Computed values

amorphous InGaZnO4 with a low mass density of 5.24 g cm⁻³, O atom (bonded to 3 In and 1 Zn; 2.74 Å from the defect) at an O vacancy holding one H (charge -1; as H on metal; the missing O was bonded to 2 In and 2 Zn; nearest metals In at 1.7 Å, Zn at 1.8 Å, In at 2.1 Å, Zn at 2.3 Å and Ga at 3.4 Å) | r2SCAN (remark: not checked against measurements; a learned potential made the glass; it may ionize in a larger cell; metals trap two of the electrons, and in HSE06 such forms are almost never as stable as charge +1; without the cell's charged background, about 0.2 eV higher per unit of positive charge; with the core hole its sign may differ) | O 1s XPS binding energy shift (initial-state approximation) referenced to the mean of all O sites in the defect-free film -0.16 eV | O 1s binding energy shift in the initial-state approximation, relative to the same atom without the defect 0.00 eV